First-principles data

crystal  space group  case  measured  theory  remark  top zone-centre optical mode [cm^-1]
Sc-Nb-Cr compound ScNbCr₄  F-43m, cubic  -  -  GGA-PBEsol  without LO-TO splitting  383
Ba3OS2  P-3m1  -  -  r2SCAN meta-GGA  without LO-TO splitting  299
Rb₂SnF₂Cl₄  C2/m, monoclinic  -  -  HSE06 hybrid DFT  doubtful: two programs disagree under PBEsol; without LO-TO splitting  535
rhombohedral Se  R-3  -  Se (trigonal selenium, P3121): highest zone-centre phonon 237 cm⁻¹ (single crystal, A1, Raman)  PET-MAD-S 1.6+D3(BJ) (machine-learned potential)  doubtful: it relaxed to a cell whose proportions differ from the given one's by over 8%; without LO-TO splitting  225
Ti-Ga compound Ti₄Ga₃  P6/mmm, hexagonal  -  -  r2SCAN meta-GGA  without LO-TO splitting  333
Ta2NbWRu2  Cmmm  +3% uniaxial strain along [001], other dimensions held  -  HSE06 hybrid DFT  without LO-TO splitting  230
ZrNbGe₂Sb₂  P4mm, tetragonal  -3% (001) biaxial strain, out-of-plane dimension fixed  -  r2SCAN meta-GGA  without LO-TO splitting  259
Zr₂S₃Se  P-3m1, trigonal  -  -  rVV10  without LO-TO splitting  309